Simulation summary

1. Li2Ge(OH)6 (space group P-3, trigonal): r²SCAN+rVV10 computed electronic band gap 5.20 eV
2. Rb8Na3InAl4F24 (space group Pm-3m, cubic): HSE computed electronic band gap 5.10 eV
3. Eu3(BO3)2 (space group C2/c, monoclinic): HSE computed electronic band gap 2.36 eV
4. Bi3CuO6 (space group P2/m, monoclinic): r²SCANh computed electronic band gap 1.31 eV
5. pyrite-type MgSe2: HSE computed electronic band gap 2.64 eV
6. Na2Mg3Zn3Be4Sc2Se14 (space group Pm): HSEsol computed electronic band gap 2.20 eV
7. CuGaCl4 (space group P-43n): HSE computed electronic band gap 4.05 eV
8. AcScS3 (space group Pnma, orthorhombic): HSE computed electronic band gap 2.82 eV